Calculated properties

Compound & System & Method & Remark & q(E$_F$ = E$_{VBM}$), Si [e] & q at E$_F$ = E$_{CBM}$ of Si [e] \\
\hline
H interstitial near the Si(001) interface with SiO$_2$ & Δz = 0.5 Å into Si from interface 1, 2 Si bonded in the +1 state, 1 Si in the -1 state & TASK & one site in one model; shallow levels aren't counted; its depth differs with its charge & 1 & -1 \\